Compound	Symmetry	System	Theory	Remark	Magnetization M [μ_B/atom]
GaFe2	#65	on the lattice of Fe2Sn	BLYP	-	0.00
NiCoFeTi	#25	on the lattice of MnFeCoNi	GGA-PBEsol	-	0.31
Zn2FeCr	#123	-	WC	not the ground state	1.25
Ni2PCl	#156	-	revTPSS	-	0.17